## ScNbCo2Bi2 (Pmn21), holes
r²SCAN + spin-orbit coupling results
remark: The undoped crystal's own electrons and holes change the coefficient by 10 μV/K or more up to 10¹⁹ per cm³ at 900 K, and the second set's often at heavier doping and lower temperature too. Those values hang on the gap, and on giving electrons and holes the same relaxation time. HSE06 gives these bands a gap of 1.01 eV
Seebeck coefficient S at T = 600 K and doping concentration 1e+18 cm⁻³: 642 μV K⁻¹
Seebeck coefficient S at T = 600 K and doping concentration 1e+19 cm⁻³: 454 μV K⁻¹
Seebeck coefficient S at T = 600 K and doping concentration 1e+20 cm⁻³: 262 μV K⁻¹
Seebeck coefficient S at T = 600 K and doping concentration 1e+21 cm⁻³: 126 μV K⁻¹

## Fe3TeO8 (P2), temperature: 300 K
r²SCAN+U results
κph ∥ a: 11 W m⁻¹ K⁻¹
LTC along the b-axis: 9.2 W m⁻¹ K⁻¹
c-axis lattice thermal conductivity: 13 W m⁻¹ K⁻¹

## CrCl2 (Pnnm), at 300 K
r²SCAN+U results
wavenumber below which vibrational modes carry 50% of the heat current: 69 cm-1
wavenumber below which vibrational modes carry 90% of the heat current: 151 cm-1

## HfTa3C4 (Pm-3m)
DFT (r2SCAN) results
high-energy cut-off of the phonon spectrum: 92 meV